Within r2SCAN meta-GGA, cadmium selenide (#186) (wurtzite, uniaxial tension along [2-1-10], all other stress components relaxed) is found to have a distance between the Cd-Se neighbours that the load stretches most (at 22.5% tensile strain) of 2.820 Å and a distance between the Cd-Se neighbours that the load stretches most (at 23.1% tensile strain) of 2.822 Å.